ordered CsSn<sub>0.5</sub>Ge<sub>0.5</sub>Br<sub>1.5</sub>Cl<sub>1.5</sub> in #47 by PBEsol (remark: doubtful: the cell and its end members may not have kept one structure) -> mixing energy relative to Cs<sub>2</sub>SnGeBr<sub>6</sub> and Cs<sub>2</sub>SnGeCl<sub>6</sub> in the P4/mmm structure -3.283 meV atom⁻¹
ordered CsSn<sub>0.5</sub>Ge<sub>0.5</sub>Br<sub>2</sub>Cl in #47 by WC (remark: doubtful: it includes the strain energy of another functional's geometry) -> mixing energy relative to Cs<sub>2</sub>SnGeBr<sub>6</sub> and Cs<sub>2</sub>SnGeCl<sub>6</sub> in the P4/mmm structure 8.753 meV atom⁻¹